K2 S4 Sr1 Th1 (P2/m, No. 10), neutral v_K (site 2 of 2), 48-atom cell, from the pure elements | HSE06 (remark: doubtful: it includes the strain energy of another functional's geometry) | energy of formation 4.40 eV
Ag8 P1 (I4/mmm, No. 139), neutral v_Ag (next to 11 Ag and 1 P), 27-atom cell, Ag-rich | PET-OMat-S (machine-learned potential) | energy of formation 0.66 eV
GeSi7 (P-4m2), neutral Ge interstitial, 64-atom cell, Ge-rich | MACE-MPA-0 (machine-learned potential) | energy of formation 3.03 eV
As3 Au1 Ni4 Y2 (P4̄m2, No. 115), neutral v_Ni (site 2 of 3), 30-atom cell, from the pure elements | HSE06 (remark: doubtful: it includes the strain energy of another functional's geometry) | energy of formation 0.85 eV